monoclinic ordered W₀.₅Mo₀.₅Si₂ (100) surface in C2/m, 7.8 Å thick layer / GGA-PBE (remark: doubtful: it includes the strain energy of another functional's geometry) / surface energy per unit area 2.4 J/m2
face-centered cubic palladium (111) surface, 8.9 Å thick layer / GGA-PBEsol / surface energy per unit area 1.7 J/m2 [expt.: Pd (fcc, Fm-3m): mean surface energy = 2.1 J/m²]
Co in Fd-3m, (001) surface, 4.3 Å film / SevenNet-0 (machine-learned potential) / surface energy per unit area 2.4 J/m2 [expt.: Co (phase not stated): mean surface energy = 2.282 J/m² (high temperature, printed temperature unit doubtful)]
tetragonal Mn₂CoNi (110) surface in P4/mmm, 4.0 Å thick layer / MEAM (force field) / surface energy per unit area 1.3 J/m2
orthorhombic ordered AlP₀.₂As₀.₈ (100) surface in Imm2, 8.0 Å thick layer / DFT-LDA (remark: doubtful: it includes the strain energy of another functional's geometry) / surface energy per unit area 0.9 J/m2
hexagonal ZrMoN₂ (112̄0) surface in P6̄m2, 8.9 Å thick layer / GGA-PBE (remark: doubtful: it includes the strain energy of another functional's geometry) / surface energy per unit area 1.5 J/m2
chalcopyrite copper indium disulfide (110) surface in I4̄2d, 3.9 Å thick layer / PET-OMAD-S+D3(BJ) (machine-learned potential) / surface energy per unit area 0.7 J/m2
monoclinic Sr₂PdZnSi₆ (010) surface in Cm, 8.8 Å thick layer / GGA-PBE / surface energy per unit area 0.7 J/m2
monoclinic TiPdSi₂ (010) surface in P2₁/m, 7.1 Å thick layer / GGA-PBE / surface energy per unit area 1.3 J/m2
trigonal SnO₂ (stannic oxide) in P3₂21, (0001) surface, 10.6 Å thick layer / r²SCAN (remark: doubtful: it includes the strain energy of another functional's geometry) / surface energy per unit area 0.5 J/m2
full-Heusler LiIrGa₂ (110) surface, 10.6 Å thick layer / r²SCAN (remark: doubtful: it includes the strain energy of another functional's geometry) / surface energy per unit area 1.1 J/m2
tetragonal ordered PbS₀.₅Se₀.₅ (110) surface in P4/mmm, 6.0 Å thick layer / PET-OMat-S (machine-learned potential) / surface energy per unit area 0.1 J/m2